Computed values

HSE06 run on oxygen-vacancy–nitrogen complex near the interface of an amorphous HfO₂ film on amorphous InGa₃Zn₂O₈, 1.4 Å from interface 1 on the amorphous InGa₃Zn₂O₈ side (remark: one site in one model) finished: net spin moment (charge state +1) = 0.00 μB, length of the N atom's shortest bond, to O (charge state +1) = 1.441 Å, intrinsic atomic orbital (IAO) charge of the N atom (charge state +1) = -0.65 e
HSE06 run on Mg on Ga's site with added H near the interface of Al2O3 on GaN(0001), distance from interface 1 0.6 Å, within GaN, (0001) Ga-face in contact with Al₂O₃ (remark: one site in one model) finished: net spin moment (charge state 0) = 0.00 μB
HSE06 run on Ge dangling bond (backed by two O and one Ge) with added NH2 near the interface of GeO2 on Ge(001) (model 2), 1.2 Å from interface 1 on the amorphous GeO₂ side (remark: one site in one model; its depth differs with its charge) finished: net spin moment (charge state 0) = 0.00 μB
HSE06 run on an N dangling bond (backed by two Si and one Ga) with added F near the interface of Si3N4 on the polar faces of Al0.25Ga0.75N, 1.1 Å into the amorphous Si3N4 from interface 1, the metal face, (0001), of Al0.25Ga0.75N against Si3N4 (remark: one site in one model; the passivant doesn't stay bonded at the defect; the defect moves or rebonds away from this site) finished: net spin moment (charge state -2) = 0.00 μB, length of the F atom's shortest bond, to Al (charge state -2) = 1.846 Å, intrinsic atomic orbital (IAO) charge of the F atom (charge state -2) = -0.49 e